Computed values

formula & space group & system & method & remark & result \\
\hline
first saddle point for H$_{3}$O⁺ acid hydrolysis of the Si-N bond of SiF$_{3}$-NHSiF$_{3}$, a cluster model of silicon nitride, in water & - & 3 further explicit waters, etchant at 1 mol/L, associative path; at this point: Si-O forms & ωB97M-V/SMD//B3LYP-D4 & - & Si(central)–N(leaving) Wiberg index 0.78; IAO partial charge of the central Si 2.04 e; IAO partial charge of the leaving nitrogen atom -1.23 e; Si-O WBO (bond being formed) 0.21 \\
gas-phase abstraction Al(CH3CH(CH3)O)(CH3)2 + H → Al(CH3CH(CH3)O)(CH2)(CH3) + H2 & - & - & transition-state theory with Eckart tunneling on PW6B95-D3(BJ)//ωB97X-D3(BJ) & - & log10 k at 100 °C (high-pressure limit, k in cm³ molecule⁻¹ s⁻¹) -14.1; log10 k at 200 °C (high-pressure limit, k in cm³ molecule⁻¹ s⁻¹) -13.5; log10 k at 300 °C (high-pressure limit, k in cm³ molecule⁻¹ s⁻¹) -13.0; log10 k at 400 °C (high-pressure limit, k in cm³ molecule⁻¹ s⁻¹) -12.7 \\
amorphous indium zinc oxide with an atomic In:Zn ratio of 1:3 & - & O atom (bonded to 1 In and 3 Zn; 3.84 Å from the defect) at two interstitial H from a split H2 (charge 0; as one H on metal and a hydroxyl; the metals nearest to either H are Zn at 1.6 Å, Zn at 2.3 Å, Zn at 2.4 Å, Zn at 2.4 Å and Zn at 2.6 Å) & HSE06 on r²SCAN geometries & such values missed their lab check; a learned potential made the glass & C_Q(¹⁷O) 2.10 MHz \\
aqueous-phase hydrolysis of the Si-C linkage by H$_{3}$O⁺ in the Si(CH$_{3}$)(OH)$_{2}$-CH$_{3}$ cluster representing a low-κ organosilicate dielectric & - & with 3 extra water molecules treated explicitly, 1 mol L⁻¹ etchant, via a dissociative pathway & ωB97M-V/C-PCM//B3LYP-D4 & this method missed its lab check; no saddle was found, so a constrained structure stands in for it; probably too high, as the hydronium must stay beside the bond & G(TS2) − ΣG(isolated reactants) for the Si–O bond-forming step at 25 °C 106.2 kJ mol⁻¹ \\
tetragonal rutile tin(IV) oxide & - & $\mathrm{Al_{Sn}}$-$\mathrm{Al_{Sn}}$ associate, global-minimum configuration found for each charge state & r²SCAN & the pair may not be bound; not checked against measurements & charge-state transition level (-/2-) referenced to the VBM 0.74 eV; pressure coefficient of the (-1/-2) charge transition level with respect to the valence band edge 5 meV/GPa; pressure derivative of the (-1/-2) level depth below the conduction-band minimum 49 meV/GPa \\
(101)-oriented α-cristobalite SiO$_{2}$ with a single-silanol surface concentration of 4.9 × 10¹⁴ cm⁻² & - & Ge atom (in GeH3O3; bonded to 2 H and O, and to O of the surface) of the adsorbed product of the step O-GeH3* + O3 → O-GeH2(OOOH)* (earlier: Ge2H6 binds at O-H and loses GeH3 as GeH4; GeH3 = germyl), adsorbate coverage of 0.61 per nm² & r²SCAN+rVV10 & the product may have lower forms & r(Ge-H) 1.52 Å; r(Ge-O) 1.80 Å; length of the Ge-O bond to the substrate 1.77 Å; vertical distance above the highest heavy atom of the adsorbate-free surface 1.2 Å \\
Al(CH$_{3}$CH(CH$_{2}$)CH$_{3}$)2(EtCp) adsorbate on the Al/Ru-terminated RuAl(110) surface & - & - & detailed balance with unit sticking on optB88-vdW//rev-vdW-DF2 & the same calculation in rev-vdW-DF2 missed its lab check on binding energies; an adsorbate's ring lies on the surface, and has nearly left its metal; some starts fell apart, so it may be short-lived & common logarithm of the desorption rate coefficient k$_{des}$ in s⁻¹ at 200 °C -15.3; common logarithm of the desorption rate coefficient k$_{des}$ in s⁻¹ at 300 °C -8.8; common logarithm of the desorption rate coefficient k$_{des}$ in s⁻¹ at 400 °C -4.3 \\
a-Si$_{3}$N$_{4}$ surface at coverages of 4.3 nm⁻² for NH$_{2}$ and 4.3 nm⁻² for NH & - & etch step (*N)2(*NH)SiF + HCl(g) → (*N)(*NH)SiClF + *NH (HCl breaking the Si-N back bond (to *N)), Si site, starting coordination 1 F (1.61 Å) + 3 N (1.70, 1.78, 1.82 Å), rupture of the 1.78 Å bond, lateral cell area 1.16 nm² & r²SCAN+rVV10 & not checked against measurements; one patch of a glass that a learned potential made; one site of one small amorphous model; the surface is metastable, as it has a lower form & product energy relative to the separated reactants at the best site found -1.56 eV \\
amorphous In-Ga-Zn oxide (In:Ga:Zn = 3:2:1) & - & O atom (bonded to 2 In and 1 Ga; 3.37 Å from the defect) at an O vacancy (charge 0; the missing O was bonded to 1 In, 1 Ga and 2 Zn; nearest metals In at 1.7 Å, Zn at 1.9 Å, Zn at 2.2 Å, Ga at 2.6 Å and In at 3.6 Å) & LAK on r²SCAN geometries & such values missed their lab check; a learned potential made the glass; includes a lasting rearrangement of the glass & C_Q(¹⁷O) 3.09 MHz \\
Ni at the Σ3 (111)[1-10] symmetric tilt grain boundary in fcc Rh & - & one solute atom per 0.75 nm² & RPBE & only its sign in r2SCAN was checked against measurements & Δ(2γ_int) per solute atom in the Rice-Wang model, solute at its most stable site on either fracture surface (negative = embrittling) -0.07 eV \\
W diffusion along the coincidence interface of Mo(110) with Ti-terminated TiN(111) & - & matched at 14:13 surface cells, rotated by 0.8°, TiN strained by 0.2% and -2.7% & RPBE & the same calculation in r2SCAN missed its lab check; an idealized interface & segregation energy from the energetically most favorable site in bulk molybdenum (negative if exothermic) 0.01 eV \\
OsAl & Pm-3m & Li diffusion via vacancies, occupying the Os lattice site, associated with a missing Os atom & r²SCAN & not checked against measurements & solute–vacancy binding energy (positive = attractive) 0.33 eV \\